We ran r²SCAN on a neutral Al-on-N antisite defect (site 2 of 4) in rhombohedral ordered Y<sub>3</sub>Sc<sub>0.5</sub>Al<sub>0.5</sub>N<sub>4</sub> in #166 (periodic cell with 48 atoms) and found that its average displacement of first-nearest-neighbor atoms away from the defect site is 0.256 angstrom and its maximum host-atom displacement Δr<sub>max</sub> is 0.268 angstrom.
When the (10-10) facet of rhombohedral MgY<sub>3</sub>N (magnesium yttrium nitride) in #167 (t<sub>film</sub> = 3.9 Å) is calculated with HSE (remark: doubtful: it includes the strain energy of another functional's geometry), the surface energy γ is 1.07 J/m².
We ran GGA-PBEsol on the (010) surface of MgSc6Cu5 in Cmmm (13.8 Å film) and found that its electron work function is 3.51 eV.
When CrW5Os2S8 in P1 is calculated with PBEsol+DMFT, the theoretical band gap is 0.00 eV.
When the (11-20) facet of rhombohedral La<sub>2</sub>Sc<sub>3</sub> intermetallic in #166 (t<sub>film</sub> = 5.1 Å) is calculated with r²SCAN, the mean nearest-neighbour distance is 3.191 angstrom, the height difference between the highest and lowest nuclei in the film is 3.714 angstrom and the shortest interatomic distance is 2.987 angstrom.
When tetragonal Ba<sub>8</sub>Bi<sub>5</sub>Se (barium bismuth selenide) in #82 is calculated with optB88-vdW, the density of electronic states g(E) within roughly 0.4 eV on either side of the Fermi level is 0.653 states/eV per atom.
We ran r²SCAN on the (100) facet of tetragonal Ti<sub>2</sub>IrGe<sub>2</sub> (titanium iridium germanide) in #128 (t<sub>film</sub> = 9.6 Å) and found that its electron work function is 4.00 eV.
We ran r²SCAN on a neutral missing Sb atom (next to 2 Ga and 2 In) in monoclinic As<sub>3</sub>Ga<sub>2</sub>In<sub>4</sub>Sb<sub>3</sub> in #6 (24-atom simulation cell, with respect to the elemental phases) (remark: doubtful: it includes the strain energy of another functional's geometry) and found that its energy of formation is 2.39 eV.
We ran GGA-PBEsol on the (100) facet of tetragonal RbMnSe<sub>2</sub> (rubidium manganese selenide) in #119 (t<sub>film</sub> = 7.9 Å) and found that its electron work function is 4.20 eV.
We ran r²SCAN on substitutional Li on the Ge site in stannite CZGSe (1-in-4 replacement) and found that its theoretical occupied-unoccupied gap is 0.000 eV.
We ran optB88-vdW on monoclinic AlNaS<sub>3</sub>SeZn<sub>2</sub> in #8 and found that its formation energy from the elements is -1.19 eV per atom.
When In substituting for Sn in Hf5SnSb2 in C2/c (1 in 4) is calculated with r²SCAN, the a-axis length is 12.39 angstrom, the lattice parameter b is 11.03 angstrom, the c-axis lattice parameter is 5.657 angstrom, the average distance from the dopant site to its 10 nearest neighbors is 2.942 angstrom and the relative change in volume per atom is -0.042 %.